{"formula": "α-cristobalite SiO2(101) with 4.9 single silanols per nm²", "case": "reaction O-H* + O-BCl2* → (O)2BCl* + HCl (later ligand exchange; following O-H* + BCl3 → O-BCl2* + HCl; the grafted B is bonded to one O of the surface), 1.63 nm² cell", "xc": "ωB97M-V//r2SCAN+rVV10", "remark": "r2SCAN+rVV10 missed its lab check on barriers", "activation barrier [eV]": 0.88, "barrier for the back reaction of the adsorbed products [eV]": 0.77}
{"formula": "Si(100)-(2×1) surface with every surface dimer terminated by one H per atom", "case": "etch step H2O2(g) → H2O (near the surface, with no covalent bond to it) + O (on its neighbour Si and a further Si), with the surface's Si-Si parted (the first reaction of H2O2 near the Ge-Si back bond of (*Si)2(*SiH)GeH; Ge in place of the reacting Si atom), 1.18 nm² cell", "xc": "r2SCAN+rVV10", "remark": "this method missed its lab check on barriers; another bond may react more easily", "activation barrier relative to the adsorbed state [eV]": 0.74, "transition-state energy relative to the separated reactants [eV]": 0.45, "reverse reaction barrier [eV]": 5.41, "overall activation energy, taken as the largest climb from any state to a later one [eV]": 0.74}